Compound  System  Method  Remark  Result
amorphous InGaZnO$_{4}$ with a low mass density of 5.24 g cm⁻³  O atom (bonded to 2 In and 1 Zn at 1.91 to 2.14 Å), defect-free, quenched sample 6  HSE06 on r2SCAN geometries  such values missed their lab check; a learned potential made the glass  ¹⁷O quadrupole coupling C_Q (eQV_zz/h) 3.94 MHz
amorphous indium gallium zinc oxide with an atomic ratio of In:Ga:Zn = 3:2:1  O atom (bonded to 3 Ga; 2.23 Å from the defect) at an O vacancy holding one H (charge -1; as H on metal; the missing O was bonded to 2 In and 2 Ga; nearest metals Ga at 2.0 Å, In at 2.1 Å, In at 2.2 Å, Ga at 2.2 Å and In at 3.5 Å)  r²SCAN  such values missed their lab check; a learned potential made the glass; metals trap two of the electrons, and in HSE06 such forms are almost never as stable as charge +1  ¹⁷O quadrupole coupling C_Q (eQV_zz/h) 5.45 MHz; η (EFG) 0.49
amorphous In-Ga-Zn oxide (In:Ga:Zn = 2:2:1)  O atom (bonded to 1 In and 2 Ga at 1.84 to 2.12 Å) (the lower in coupling of 2 such), defect-free, quenched sample 4  HSE06 on r2SCAN geometries  such values missed their lab check; a learned potential made the glass  ¹⁷O quadrupole coupling C_Q (eQV_zz/h) 5.82 MHz
amorphous In$_{2}$O$_{3}$  O atom (bonded to 4 In at 2.05 to 2.30 Å), defect-free, quenched sample 1  r²SCAN  such values missed their lab check; a learned potential made the glass  ¹⁷O quadrupole coupling C_Q (eQV_zz/h) 2.20 MHz; η (EFG) 0.69
amorphous ternary oxide containing indium and gallium in a mole ratio of 1 to 1  O atom (bonded to 1 In and 2 Ga; 2.64 Å from the defect) at an O vacancy holding one H (charge +1; as H on metal; the missing O was bonded to 3 In and 1 Ga; nearest metals Ga at 1.9 Å, In at 2.2 Å, In at 2.5 Å, In at 2.8 Å and In at 3.2 Å)  LAK on r2SCAN geometries  such values missed their lab check; a learned potential made the glass  ¹⁷O quadrupole coupling C_Q (eQV_zz/h) 3.87 MHz